clean TiN(100), surface Ti atom (bonded to 5 N, and to Cl of the adsorbate; level with the adsorbate-free surface's top heavy atom; one of 4 alike) beside intact adsorbed ZrCl4, adsorbate coverage of 0.86 per nm²
functional: r2SCAN ΔSCF on r2SCAN+rVV10 geometries
remark: its lab check passed, but had no case like this; its calibration, in a metal, may not carry over
Ti 2p3/2 core-level binding energy relative to EF (calibrated against one experimental peak): 454.81 eV

clean (001) face of TiSi2 in the C54 structure, surface Ti atom (bonded to 8 Si, and to N of the adsorbate; 0.2 Å above the adsorbate-free surface's top heavy atom; one of 2 alike) beside intact adsorbed SiH2(NEt2)2, adsorbate coverage of 0.64 per nm²
functional: PBEsol ΔSCF on r2SCAN+rVV10 geometries
remark: its lab check passed, but had no case like this; the thin slab distorts; the surface is metastable, as it has a lower form; partly dissociated, with a bond stretched by over 18%; its calibration, in a metal, may not carry over
Ti 2p3/2 core-level binding energy relative to EF (calibrated against one experimental peak): 454.08 eV